Calculated properties

a near-interface Si vacancy, SiO2 on the polar faces of 4H SiC, model no. 4 (4H-SiC(000-1)/SiO2, C face, interface 2, 6.4 Å inside the SiC, site coordination 4 C) was studied in HISS (remark: one site in one model; a metastable level in HSE06; the defect moves or rebonds away from this site; the same calculation in HSE06 missed its lab check), where its transition level above valence band of 4H-SiC (+1/-1) equals 2.20 eV.